First-principles data

DFT (r2SCAN) predicts that CaFeO3 (calcium ferrate(IV)) [#62] has a density of 4.53 g/cm³, an energy above competing phases of -27 meV/atom and a cohesive energy of 5.33 eV/atom. hybrid DFT (HSE06) gives Ba2InBSe5 [Pmm2] a computed least direct gap of 1.87 eV. DFT (r2SCAN) gives CuNiRhSn [#216] a density of 10.28 g/cm³, a cohesive energy of 4.51 eV/atom and a states at Fermi level of 0.60 per eV per atom. the learned potential PET-MAD, at its own relaxed structure and not DFT's predicts that O9Sr3Zr2 [#8] has a volume in a learned potential, at its own relaxed structure of 13.40 Å³ per atom, a formation energy in a learned potential, at its own relaxed structures of -2.999 eV per atom and an energy above rivals in a learned potential, at its own relaxed structures of 35 meV per atom.